Simulation summary

formula, space group, case, functional, remark, result, observed
hexagonal CoCu (112̄0), "P6̄m2, #187", thickness t = 6.1 Å, DFT (PBEsol), -, mean distance to the nearest neighbour 2.363 Å; distance between the film's outermost nuclei 4.922 Å; shortest distance between two atoms 2.287 Å, -
Hf2ZrCN2, Pm, -, r2SCAN meta-GGA, doubtful: it includes the strain energy of another functional's geometry, formation energy -1.75 eV per atom, -
rhombohedral ordered InAs₀.₅Sb₀.₅ (112̄0), "R3̄m, #166", thickness t = 8.3 Å, DFT-LDA, -, density of states within about 0.2 eV of the Fermi level 0.579 states/eV per atom, -
monoclinic Ge₂BiSb₃Te₈, "Pm, #6", "2D sheet, layer number N = 1", HSE06@PBE, doubtful, electron affinity 4.63 eV, -
monoclinic SbAs₄, "C2/m, #12", "As_Sb⁰ defect, 30-atom simulation cell, Sb-rich chemical potentials", DFT (PBEsol), doubtful: it includes the strain energy of another functional's geometry, formation energy -0.01 eV, -
trigonal ordered In₀.₅Al₀.₅N, "P3m1, #156", "Liᵢ⁰ defect, +1.5% biaxial strain in the (0001) plane of the ordered structure, 36-atom supercell, referenced to the pure elements", TPSS, doubtful: it includes the strain energy of another functional's geometry, formation energy 0.77 eV, -
A-type Y2O3, P-3m1, "(0001) surface, 5.8 Å film", DFT-LDA, -, electron affinity 2.87 eV, Y2O3 (Ia-3): electron affinity 1.84 eV
orthorhombic Ta₂O₅ (100), "Cmmm, #65", thickness t = 7.7 Å, DFT (PBEsol), -, ionization potential 6.50 eV, -